{"formula": "hydroxylated α-cristobalite SiO2(101) (single silanols, 4.9 OH/nm²)", "case": "band of the symmetric C-H stretch of CH3 bonded to N (6 modes per cell) at the reacting site after the step Ge-O-H* + Hf(NMe2)4 → Ge-O-Hf(NMe2)3* + HNMe2 (earlier: GeCl4 binds at O-H and loses Cl as HCl, then H2O replaces the grafted group's Cl with OH, releasing HCl (three times)), simulation cell of 1.6 nm²", "xc": "PBEsol", "remark": "such values missed their lab check in r2SCAN+rVV10; the product may have lower forms", "intensity-weighted mean harmonic frequency [1/cm]": 2872}
{"formula": "H-terminated diamond(111) (one H per surface C atom)", "case": "band of the antisymmetric C-H stretch of CH3 bonded to N (the lower in wavenumber of 2 such; 6 modes per cell) at the reacting site after the step C-H* + Hf(NMe2)4 → C-Hf(NMe2)3* + HNMe2, simulation cell of 0.9 nm²", "xc": "r2SCAN+rVV10", "remark": "the product may have lower forms", "intensity-weighted mean harmonic frequency [1/cm]": 2966, "anharmonicity-corrected wavenumber (Morse model) [1/cm]": 2836, "harmonic wavenumber ν̃ of the deuterated analogue (D instead of H) [1/cm]": 2195}
{"formula": "zinc-blende ZnS(110), with one H2S for each top Zn, a third of them split into SH and H", "case": "band of the S-H stretch of weakly hydrogen-bonded SH2 bonded to Zn (the lower in wavenumber of 2 such; one mode per cell) at the reacting site before the step S-H* + MoO2Cl2 → S-MoO2Cl* + HCl, 1.2 nm² cell", "xc": "rev-vdW-DF2", "ω_harm [1/cm]": 2240}
{"formula": "hydroxylated α-Al2O3(0001), with 15.3 bridging OH per nm²", "case": "band of the O-H stretch of OH bonded to Hf (one mode per cell) at the reacting site after the step O-H* + O-Hf(OH)3* → (O)2Hf(OH)2* + H2O (earlier: HfCl4 binds at O-H and loses Cl as HCl, then H2O replaces the grafted group's Cl with OH, releasing HCl (three times)), 1.4 nm² cell", "xc": "r2SCAN+rVV10", "remark": "such values missed their lab check in r2SCAN+rVV10; the product may have lower forms", "ω_harm [1/cm]": 3855, "anharmonicity-corrected wavenumber (Morse model) [1/cm]": 3669, "harmonic wavenumber ν̃ of the deuterated analogue (D instead of H) [1/cm]": 2807}
{"formula": "AlN(10-10), with one OH on each top Al and one H on each top N", "case": "band of the torsion of CH3 bonded to N (mixed with the skeletal bend at Hf bonded to three N and two O; 3 modes per cell) at the reacting site after the step O-H* + Hf(NMe2)4 → O-Hf(NMe2)3* + HNMe2, 0.9 nm² cell", "xc": "rev-vdW-DF2", "remark": "the product may have lower forms; less sure, as it couples to atoms that were held", "intensity-weighted mean harmonic frequency [1/cm]": 314}
{"formula": "InGaZnO4 (amorphous, surface OH: 6.9 nm⁻²)", "case": "band of the Ga-O stretch of OH bonded to Ga (the higher in wavenumber of 2 such; one mode per cell) at the reacting site before the step O-H* + MoO2Cl2 → O-MoO2Cl* + HCl, simulation cell of 1.2 nm²", "xc": "PBEsol", "remark": "such values missed their lab check in r2SCAN+rVV10; one small patch, and a learned potential made the glass", "ω_harm [1/cm]": 669}
{"formula": "monoclinic hafnium(IV) oxide", "case": "Li_Hf center, charge -1, C1 symmetry, local vibrational mode: the only one, mainly a stretch of O-O", "xc": "HSE06 at r2SCAN's lattice", "remark": "its lab check passed, but had no case like this; may lie within the host's longitudinal optical band", "harmonic vibrational wavenumber [1/cm]": 952}
{"formula": "NH2/NH-terminated β-Si3N4(0001) (6.0 NH2 nm⁻², 6.0 NH nm⁻²)", "case": "band of the bend of NH bonded to two Si (2 modes per cell) at the reacting site before the step N-H* + SiCl4 → N-SiCl3* + HCl, simulation cell of 1.5 nm²", "xc": "PBEsol", "remark": "such values missed their lab check in r2SCAN+rVV10", "intensity-weighted mean harmonic frequency [1/cm]": 1183}
{"formula": "bixbyite In2O3", "sg": "Ia-3", "case": "Mo on In's site next to interstitial O, charge +1, C1 symmetry, local vibrational mode: the 3rd highest of 6, mostly of atoms other than the defect's O", "xc": "HSE06 at r2SCAN's lattice", "remark": "its lab check passed, but had no case like this", "harmonic vibrational wavenumber [1/cm]": 685}
{"formula": "germanium-I", "case": "Si_Ge-B_Ge complex, at the measured lattice, charge -1, C3v symmetry, local vibrational mode: the highest of 4, mainly a stretch of Si-B", "xc": "RPBE", "harmonic vibrational frequency (64-site supercell, single k-point) [1/cm]": 609}
{"formula": "otherwise H-covered Si(110)", "case": "band of the bend of GeH bonded to Ge and two Si (2 modes per cell) at the reacting site before the step Br* + H* → HBr(g) (at two bonded surface atoms (Ge-Br and Ge-H)), 1.3 nm² cell", "xc": "r2SCAN+rVV10", "intensity-weighted mean harmonic frequency [1/cm]": 573, "harmonic wavenumber ν̃ of the deuterated analogue (D instead of H) [1/cm]": 411}
{"formula": "hexagonal gallium mononitride", "case": "P_N-Mn_Ga complex, charge 0, C3v symmetry, local vibrational mode: the 2nd highest of 2, 2-fold degenerate, in a phonon gap", "xc": "PBEsol at r2SCAN's lattice", "remark": "its lab check passed, but had no case like this", "harmonic vibrational wavenumber [1/cm]": 425}
{"formula": "Mo(110), with half a layer of O in threefold hollows (2×1)", "case": "band of the in-plane vibration of H bonded to three Mo (mixed with the up-and-down vibration of H bonded to three Mo; the higher in wavenumber of 2 such; one mode per cell) at the reacting site after the step NH3 → NH2* + H* (NH3 dissociates at a bond to H), 1.1 nm² cell", "xc": "rev-vdW-DF2", "remark": "such values missed their lab check in r2SCAN+rVV10; the product may have lower forms", "ω_harm [1/cm]": 820}
{"formula": "clean Ru(0001)", "case": "band of the W-F stretch of F bonded to W (one mode per cell) at the reacting site before the step WF5* → WF4* + F* (earlier: WF6 dissociates at its bond to F), simulation cell of 1.0 nm²", "xc": "PBEsol", "remark": "such values missed their lab check in r2SCAN+rVV10", "ω_harm [1/cm]": 671}
{"formula": "ZB gallium monoarsenide", "case": "Si_Ga-O_As complex, charge 0, Cs symmetry, local vibrational mode: the highest of 4, shared by the defect's O and Si", "xc": "PBEsol at r2SCAN's lattice", "harmonic vibrational frequency (64-site supercell, single k-point) [1/cm]": 841}
{"formula": "zirconium(IV) silicate", "sg": "I4_1/amd", "case": "H_i center, charge +1, C1 symmetry, local vibrational mode: the highest of 4, mainly a stretch of O-H", "xc": "RPBE at r2SCAN's lattice", "remark": "rough, as the stretch pulls hard on its neighbours", "harmonic vibrational wavenumber [1/cm]": 3022}
{"formula": "4H-carborundum", "sg": "P6_3mc", "case": "defect pair of a C interstitial and substitutional vanadium on the Si site, 4H polytype, charge +3, Cs symmetry, local vibrational mode: the 2nd highest of 4", "xc": "PBEsol at r2SCAN's lattice", "remark": "may lie within the host's longitudinal optical band", "harmonic vibrational wavenumber [1/cm]": 963}
{"formula": "hydroxylated cubic bixbyite Y2O3(111) at a bridging OH coverage of 3.1 per nm²", "case": "band of the Si-O stretch of O bonded to Si and two Y (one mode per cell) at the reacting site after the step O-H* + SiMe3(NMe2) → O-SiMe3* + HNMe2, simulation cell of 1.9 nm²", "xc": "rev-vdW-DF2", "remark": "such values missed their lab check in r2SCAN+rVV10; the product may have lower forms", "ω_harm [1/cm]": 916}
{"formula": "cubic gallium monophosphide", "case": "O_P-N_P complex, charge 0, Cs symmetry, local vibrational mode: the highest of 5", "xc": "PBEsol at r2SCAN's lattice", "harmonic vibrational frequency (64-site supercell, single k-point) [1/cm]": 484}
{"formula": "zinc blende cadmium(II) telluride", "sg": "F-43m", "case": "P_Te-P_Te complex, charge +2, C1 symmetry, local vibrational mode: the 2nd highest of 7 found about its light atoms, mainly a stretch of Cd-P", "xc": "HSE06 at r2SCAN's lattice", "harmonic vibrational frequency (64-site supercell, single k-point) [1/cm]": 336}
{"formula": "cubic scandium sesquioxide", "sg": "Ia-3", "case": "H_i-Al_Sc complex, charge +1, C1 symmetry, local vibrational mode: the 3rd highest of 3, a bend or wag of H across its bond to O", "xc": "r2SCAN", "harmonic vibrational wavenumber [1/cm]": 872, "¹⁸O-labelled mode wavenumber in the harmonic approximation (label replacing one ¹⁶O at 0.99 Å from the H of the defect) [1/cm]": 871}
{"formula": "HfZrO4", "sg": "Pc", "case": "Ga on Hf's site next to N on O's site, polar orthorhombic phase, Hf and Zr in alternate (001) planes, charge +3, at a 3-fold site of O, C1 symmetry, local vibrational mode: the 2nd highest of 2 found about its light atoms, an asymmetric O-N-O stretch", "xc": "RPBE at r2SCAN's lattice", "remark": "its lab check passed, but had no case like this; further local modes may be missing", "harmonic vibrational wavenumber [1/cm]": 948}
{"formula": "zinc blende SiGe", "sg": "F-43m", "case": "V_Si-C_Si complex, an ordered alloy, charge -1, Cs symmetry, local vibrational mode: the highest of 3", "xc": "RPBE at r2SCAN's lattice", "remark": "the ground state's spin is unsure; the cell may be too small", "harmonic vibrational frequency (64-site supercell, single k-point) [1/cm]": 523}
{"formula": "clean Cu(111)", "case": "band of the antisymmetric Si-C stretch of CH3 bonded to Si (mixed with the rock of CH3 bonded to Si; 2 modes per cell) at the reacting site after the step SiMe3(NMe2) → SiMe3* + NMe2*, simulation cell of 0.9 nm²", "xc": "r2SCAN+rVV10", "remark": "such values missed their lab check in r2SCAN+rVV10; the product may have lower forms", "intensity-weighted mean harmonic frequency [1/cm]": 669, "harmonic wavenumber ν̃ of the deuterated analogue (D instead of H) [1/cm]": 557}